Within vdW-DF3-opt2, PtGe2 [Pnnm] is found to have an average DOS within approximately ±0.4 eV of the Fermi level of 0.388 states/eV per atom. Within DFT-HSE06, La2NiC2 [I4/mmm] is found to have a theoretical E_gap of 0.00 eV. F2LiMn3S4 [P-3m1] (-1% uniaxial strain along [11-20]) was studied in r2SCAN+rVV10, where its volume equals 15.8 Å^3/atom. Within DFT-r2SCAN, SrMg2Zn2Ga2 [R-3m] is found to have a phonon-limited basal-plane resistivity at room temperature of 13.23 μΩ cm, a phonon contribution to the c-axis resistivity at room temperature of 43.25 μΩ cm, a λ_ep of 0.299 and an electron mean free path at room temperature of 12.84 nm.